DFT results

Calculations on the splitting of adsorbed SiH₂I₂ into adsorbed SiHI₂ and one hydrogen adatom on Si-terminated NiSi₂(111) with silicon predeposited at an areal density of 15.6 atoms/nm² (1.15 nm² cell) with r²SCAN+rVV10//rev-vdW-DF2 (remark: the same calculation in rev-vdW-DF2 missed its lab check on clean surfaces' barriers; a lower path, on which other bonds change too, may exist; only an estimate, as no saddle converged; it binds differently on the clean surface) yield a transition-state energy relative to that on the clean surface, both referenced to the gas phase of -0.12 eV.

With optB88-vdW//rev-vdW-DF2, we obtain for the reaction Mo((CH3)3CN)2(N(CH3)2)2* → Mo((CH3)3CN)2(CH3NCH2)(N(CH3)2)* + H* on Mo(110) precovered with 24.0 B per nm² (1.75 nm² cell) (remark: the same calculation in rev-vdW-DF2 missed its lab check on clean surfaces' barriers; the search may have missed a lower arrangement of the layer; the clean surface's cell may differ in width) a transition-state energy relative to that on the clean surface, both referenced to the gas phase of 0.79 eV.